Q: What does DFT (PBEsol) give for an ordered alloy with Ir on 1 of 16 W sites in W (space group Im-3m) (neutral W15Ir cell of symmetry Pm-3m)?
A: The mean lattice constant a (of the host's cell) is 3.148 Å.